DFT results

transition-state theory on r²SCAN+rVV10 gives the reaction Si3H8 → SiH2(SiH3)* + SiH3* on adsorbate-free Si0.5Ge0.5(100) with p(2×2) dimer buckling (1.22 nm² cell, gas at 10 Pa) (remark: this method missed its lab check on sticking probabilities; a higher saddle may lie on the way; a lower path may exist; an unconfirmed saddle; one random arrangement of the alloy; with estimated vibrations) a log10 of the net turnover frequency in s⁻¹ at 150 °C, neglecting competing reactions of 4.4, a log10 of the net turnover frequency in s⁻¹ at 250 °C, neglecting competing reactions of 3.9, a log10 of the net turnover frequency in s⁻¹ at 350 °C, neglecting competing reactions of 3.2 and a log10 of the net turnover frequency in s⁻¹ at 450 °C, neglecting competing reactions of 2.4.

transition-state theory on r²SCAN+rVV10 gives the reaction Mo(CO)6 → Mo(CO)5* + CO* at a full inhibitor layer of iodoethane (bound by EtI → C2H5* + I*; 1.7 per nm²) on TiN(100) (clean surface) (1.78 nm² cell, gas at 10 Pa) (remark: not checked against measurements; its electronic state is in doubt; the inhibitors move aside, over an unknown barrier; the product can fall back, so it assumes a further step that takes 1 s; with estimated vibrations) a log10 of the net turnover frequency in s⁻¹ at 150 °C, neglecting competing reactions of -3.1, a log10 of the net turnover frequency in s⁻¹ at 250 °C, neglecting competing reactions of -4.0 and a log10 of the net turnover frequency in s⁻¹ at 350 °C, neglecting competing reactions of -5.8.

transition-state theory on r²SCAN+rVV10 predicts that the reaction PC8H19O3* → C8H18 + PHO3* at a full inhibitor layer of octylphosphonic acid (bound by OctPO3H2 → PC8H18O3* + ½ H2; 5.4 per nm²) on clean tungsten (110) surface (1.48 nm² cell) (remark: this method missed its lab check on layers' densities and losses; faster ways of decomposing weren't searched; other bonds change too; the products may lie far above their lowest places; with estimated vibrations) has a log10 of the net turnover frequency in s⁻¹ at 150 °C, neglecting competing reactions of -9.2, a log10 of the net turnover frequency in s⁻¹ at 250 °C, neglecting competing reactions of -4.8, a log10 of the net turnover frequency in s⁻¹ at 350 °C, neglecting competing reactions of -1.9 and a log10 of the net turnover frequency in s⁻¹ at 450 °C, neglecting competing reactions of 0.2.

transition-state theory on r²SCAN+rVV10 predicts that the reaction [C8H20NSi]* + Ru(EtCp)2 → EtCp* + [C8H20NSi]Ru(EtCp)* (Ru(EtCp)2 = bis(ethylcyclopentadienyl)ruthenium) at a full inhibitor layer of (tert-butyl)(dimethylamino)dimethylsilane (bound by SiMe2(tBu)(NMe2) → SiC8H20N* + ½ H2; 1.9 per nm²) on bare Ru(0001) (1.57 nm² cell, gas at 10 Pa) (remark: not checked against measurements; from a constrained structure, not a true saddle; the final products' energy is unknown; with estimated vibrations) has a log10 of the net turnover frequency in s⁻¹ at 150 °C, neglecting competing reactions of -59.9, a log10 of the net turnover frequency in s⁻¹ at 250 °C, neglecting competing reactions of -48.8 and a log10 of the net turnover frequency in s⁻¹ at 350 °C, neglecting competing reactions of -41.2.

transition-state theory on r²SCAN+rVV10 gives the reaction O-H* + Hf(OtBu)4 → O-Hf(OtBu)3* + tBuOH (Hf(OtBu)4 = tetrakis(tert-butoxo)hafnium) at a full inhibitor layer of (dimethylamino)trimethylsilane (bound by SiMe3(NMe2) + H* → SiC3H9* + C2H7N; 2.5 per nm²) on a-HfO2 (6.7 OH/nm²) (1.19 nm² cell, gas at 10 Pa) (remark: not checked against measurements; a surface atom is drawn up, over an unknown barrier; an unconfirmed saddle; crowded by its periodic images; one patch of a glass that a learned potential made; the top may be a constrained point on the way into the layer; with estimated vibrations) a log10 of the net turnover frequency in s⁻¹ at 150 °C, neglecting competing reactions of -12.5, a log10 of the net turnover frequency in s⁻¹ at 250 °C, neglecting competing reactions of -11.4 and a log10 of the net turnover frequency in s⁻¹ at 350 °C, neglecting competing reactions of -10.6.

transition-state theory on r²SCAN+rVV10 predicts that the reaction CH3S* → CH3* + S* at a full inhibitor layer of methanethiol (bound by MeSH → CH3S* + ½ H2; 7.8 per nm²) on clean molybdenum (110) surface (1.54 nm² cell) (remark: this method missed its lab check on layers' densities and losses; the product can fall back, so it assumes a further step that takes 1 s; the products may lie far above their lowest places; with estimated vibrations) has a log10 of the net turnover frequency in s⁻¹ at 150 °C, neglecting competing reactions of 2.4, a log10 of the net turnover frequency in s⁻¹ at 250 °C, neglecting competing reactions of 1.9 and a log10 of the net turnover frequency in s⁻¹ at 350 °C, neglecting competing reactions of 1.5.

transition-state theory on HSE06-D3(BJ)//r²SCAN+rVV10 gives the reaction Si-H* + MoCl5 → Si-Cl* + MoHCl4 on β-Si3N4(0001) surface terminated with 6.0 Si-H and 6.0 NH groups per nm² (1.50 nm² cell, gas at 10 Pa) (remark: r2SCAN+rVV10 missed its lab check on sticking probabilities; includes a rearrangement of the surface; the adsorbed molecule has a nearly broken bond; with estimated vibrations) a log10 of the net turnover frequency in s⁻¹ at 150 °C, neglecting competing reactions of -7.3, a log10 of the net turnover frequency in s⁻¹ at 250 °C, neglecting competing reactions of -3.6, a log10 of the net turnover frequency in s⁻¹ at 350 °C, neglecting competing reactions of -1.5 and a log10 of the net turnover frequency in s⁻¹ at 450 °C, neglecting competing reactions of -1.3.

transition-state theory on ωB97M-V//r²SCAN+rVV10 gives the reaction O-H* + MoO2(acac)2 → O-MoO2(acac)* + Hacac (MoO2(acac)2 = bis(acetylacetonato)dioxomolybdenum) at a full inhibitor layer of acetic acid (bound by AcOH + OH* → C2H3O2* + H2O; 5.4 per nm²) on a-Al2O3 (7.2 OH/nm²) (1.11 nm² cell, gas at 10 Pa) (remark: not checked against measurements; crowded by its periodic images; one patch of a glass that a learned potential made; the inhibitors move aside, over an unknown barrier; the reference layer relaxed to a lower form; the slab has a lower form; with estimated vibrations) a log10 of the net turnover frequency in s⁻¹ at 150 °C, neglecting competing reactions of -25.0, a log10 of the net turnover frequency in s⁻¹ at 250 °C, neglecting competing reactions of -21.1 and a log10 of the net turnover frequency in s⁻¹ at 350 °C, neglecting competing reactions of -18.5.

transition-state theory on rev-vdW-DF2//r²SCAN+rVV10 predicts that the reaction Ta(NtBu)(NMe2)3 → C10H26N4Ta* + H* (by C-H scission; Ta(NtBu)(NMe2)3 = (tert-butylimido)tris(dimethylamido)tantalum) on clean copper (111) surface (1.48 nm² cell, gas at 10 Pa) (remark: this method missed its lab check on sticking probabilities; assumes that the H is carried off) has a log10 of the net turnover frequency in s⁻¹ at 150 °C, neglecting competing reactions of 1.5, a log10 of the net turnover frequency in s⁻¹ at 250 °C, neglecting competing reactions of 0.3, a log10 of the net turnover frequency in s⁻¹ at 350 °C, neglecting competing reactions of -0.5 and a log10 of the net turnover frequency in s⁻¹ at 450 °C, neglecting competing reactions of -1.0.

transition-state theory on ωB97M-V//r²SCAN+rVV10 predicts that the reaction MoOCl4 → MoOCl4* (with its Mo=O added across a bond of the surface's Si, which opens) on α-cristobalite SiO2(101) slab terminated with chlorine at 4.9 atoms/nm² (1.63 nm² cell, gas at 10 Pa) (remark: r2SCAN+rVV10 missed its lab check on sticking probabilities; the product can fall back, so it assumes a further step that takes 1 s; with estimated vibrations) has a log10 of the net turnover frequency in s⁻¹ at 150 °C, neglecting competing reactions of -36.2, a log10 of the net turnover frequency in s⁻¹ at 250 °C, neglecting competing reactions of -31.9, a log10 of the net turnover frequency in s⁻¹ at 350 °C, neglecting competing reactions of -29.0 and a log10 of the net turnover frequency in s⁻¹ at 450 °C, neglecting competing reactions of -26.9.

transition-state theory on HSE06-D3(BJ)//r²SCAN+rVV10 gives the reaction O-H* + HfCl4 → O-HfCl3* + HCl at a full inhibitor layer of acetic acid (bound by AcOH + OH* → C2H3O2* + H2O; 4.5 per nm²), less one molecule per cell, on hydroxylated monoclinic ZrO2(-111), with 4.5 bridging OH per nm² (1.33 nm² cell, gas at 10 Pa) (remark: not checked against measurements; with estimated vibrations) a log10 of the net turnover frequency in s⁻¹ at 150 °C, neglecting competing reactions of 1.7, a log10 of the net turnover frequency in s⁻¹ at 250 °C, neglecting competing reactions of 3.9 and a log10 of the net turnover frequency in s⁻¹ at 350 °C, neglecting competing reactions of 4.1.

transition-state theory on r²SCAN+rVV10 gives the reaction [C5H7O2]* + HfCl4 → Cl* + [C5H7O2]HfCl3* at a full inhibitor layer of acetylacetone (enol) (bound by Hacac + OH* → C5H7O2* + H2O; 2.8 per nm²), less one molecule per cell, on OH-covered Cu2O(100) (5.6 bridging OH per nm²), a model for native Cu oxide (1.43 nm² cell, gas at 10 Pa) (remark: not checked against measurements; from a constrained structure, not a true saddle; in the adsorbed product the ligand only bridges to the surface; no saddle was found; the product can fall back, so it assumes a further step that takes 1 s; with estimated vibrations) a log10 of the net turnover frequency in s⁻¹ at 150 °C, neglecting competing reactions of -2.8, a log10 of the net turnover frequency in s⁻¹ at 250 °C, neglecting competing reactions of -2.2 and a log10 of the net turnover frequency in s⁻¹ at 350 °C, neglecting competing reactions of -1.9.

transition-state theory on HSE06-D3(BJ)//r²SCAN+rVV10 predicts that the reaction MoO2Cl2 → MoO2Cl2* (between the inhibitors) at a full inhibitor layer of 3-hexyne (bound by hexyne + H* → C6H11*; 2.8 per nm²), less one molecule per cell, on wurtzite CoO(0001) with 5.7 bridging OH per nm² (a model of cobalt's native oxide) (1.40 nm² cell, gas at 10 Pa) (remark: not checked against measurements; a lower path may exist; a surface atom is drawn up, over an unknown barrier; from a constrained structure, not a true saddle; the reference layer relaxed to a lower form; the top may be a constrained point on the way into the layer; with estimated vibrations) has a log10 of the net turnover frequency in s⁻¹ at 250 °C, neglecting competing reactions of -3.6, a log10 of the net turnover frequency in s⁻¹ at 400 °C, neglecting competing reactions of 0.2 and a log10 of the net turnover frequency in s⁻¹ at 550 °C, neglecting competing reactions of -0.3.

transition-state theory on r²SCAN+rVV10 gives the reaction Ru(CO)3(dmbd·H)* + H2 → Ru(CO)2(dmbd·H)(H2)* + CO on amorphous WO3 with 4.1 OH per nm² (a model of tungsten's native oxide), carrying the product of O-H* + Ru(dmbd)(CO)3 → O-Ru(CO)3(dmbd·H)* (1.46 nm² cell, gas at 10 Pa) (remark: not checked against measurements; one patch of a glass that a learned potential made; the ligand could probably leave far faster unaided; the saddle may be that of another motion; with estimated vibrations) a log10 of the net turnover frequency in s⁻¹ at 150 °C, neglecting competing reactions of -10.1, a log10 of the net turnover frequency in s⁻¹ at 250 °C, neglecting competing reactions of -7.0, a log10 of the net turnover frequency in s⁻¹ at 350 °C, neglecting competing reactions of -4.8 and a log10 of the net turnover frequency in s⁻¹ at 450 °C, neglecting competing reactions of -3.3.

transition-state theory on optB88-vdW//r²SCAN+rVV10 predicts that the reaction [C6H5N]H* + Hf(NMe2)4 → [C6H5N]Hf(NMe2)3* + HNMe2 (Hf(NMe2)4 = tetrakis(dimethylamido)hafnium) at a full inhibitor layer of aniline (bound by aniline → C6H6N* + ½ H2; 3.4 per nm²) on bare W-terminated WC(0001) (0.88 nm² cell, gas at 10 Pa) (remark: not checked against measurements; crowded by its periodic images; the layer has a lower form; with estimated vibrations) has a log10 of the net turnover frequency in s⁻¹ at 150 °C, neglecting competing reactions of 4.0, a log10 of the net turnover frequency in s⁻¹ at 250 °C, neglecting competing reactions of 2.4 and a log10 of the net turnover frequency in s⁻¹ at 350 °C, neglecting competing reactions of 0.9.

transition-state theory on HSE06-D3(BJ)//r²SCAN+rVV10 predicts that the reaction Si-H* + Hf(MeCp)2Me(OMe) → Si-Hf(MeCp)2(OMe)* + CH4 (Hf(MeCp)2Me(OMe) = methoxo(methyl)bis(methylcyclopentadienyl)hafnium) on H-terminated 4H-SiC(0001) (one H per surface Si atom) (0.98 nm² cell, gas at 10 Pa) (remark: r2SCAN+rVV10 missed its lab check on sticking probabilities; a lower path may exist; on the hexagonally stacked one of this polytype's two terraces) has a log10 of the net turnover frequency in s⁻¹ at 150 °C, neglecting competing reactions of -22.5, a log10 of the net turnover frequency in s⁻¹ at 250 °C, neglecting competing reactions of -18.7, a log10 of the net turnover frequency in s⁻¹ at 350 °C, neglecting competing reactions of -16.1 and a log10 of the net turnover frequency in s⁻¹ at 450 °C, neglecting competing reactions of -14.2.

transition-state theory on r²SCAN+rVV10 gives the reaction O-H* + Mo(NtBu)2(NMe2)2 → O-Mo(NtBu)(NHtBu)(NMe2)2* (Mo(NtBu)2(NMe2)2 = bis(tert-butylimido)bis(dimethylamido)molybdenum) on amorphous RuO2 film on Ru(0001) bearing 3.8 OH/nm² (model of the native oxide on Ru) (1.57 nm² cell, gas at 10 Pa) (remark: this method missed its lab check on sticking probabilities; a structure isn't fully relaxed; includes a change of the surface's moments; its electronic state is in doubt; one patch of a glass that a learned potential made; the product can fall back, so it assumes a further step that takes 1 s; with estimated vibrations) a log10 of the net turnover frequency in s⁻¹ at 150 °C, neglecting competing reactions of -8.6, a log10 of the net turnover frequency in s⁻¹ at 250 °C, neglecting competing reactions of -7.0, a log10 of the net turnover frequency in s⁻¹ at 350 °C, neglecting competing reactions of -5.9 and a log10 of the net turnover frequency in s⁻¹ at 450 °C, neglecting competing reactions of -5.1.

transition-state theory on ωB97M-V//r²SCAN+rVV10 predicts that the reaction C2H5O* + H2O → EtOH + OH* at a full inhibitor layer of ethanol (bound by EtOH + OH* → C2H5O* + H2O; 3.4 per nm²) on amorphous MoO3 with 4.1 OH per nm² (a model of molybdenum's native oxide) (1.46 nm² cell, gas at 10 Pa) (remark: r2SCAN+rVV10 missed its lab check on layers' densities and losses; one patch of a glass that a learned potential made; the loss may only thin the layer) has a log10 of the net turnover frequency in s⁻¹ at 150 °C, neglecting competing reactions of -4.6, a log10 of the net turnover frequency in s⁻¹ at 250 °C, neglecting competing reactions of -3.6, a log10 of the net turnover frequency in s⁻¹ at 350 °C, neglecting competing reactions of -3.0 and a log10 of the net turnover frequency in s⁻¹ at 450 °C, neglecting competing reactions of -2.5.

transition-state theory on rev-vdW-DF2//r²SCAN+rVV10 predicts that the reaction O-[C3H9Si]* + TiCl4 → O-TiCl3* + [C3H9Si]Cl at a full inhibitor layer of (dimethylamino)trimethylsilane (bound by SiMe3(NMe2) + H* → SiC3H9* + C2H7N; 3.4 per nm²), less one molecule per cell, on a-TiO2 (4.1 OH/nm²) (1.46 nm² cell, gas at 10 Pa) (remark: not checked against measurements; one patch of a glass that a learned potential made; with estimated vibrations) has a log10 of the net turnover frequency in s⁻¹ at 150 °C, neglecting competing reactions of -7.3, a log10 of the net turnover frequency in s⁻¹ at 250 °C, neglecting competing reactions of -6.1 and a log10 of the net turnover frequency in s⁻¹ at 350 °C, neglecting competing reactions of -5.3.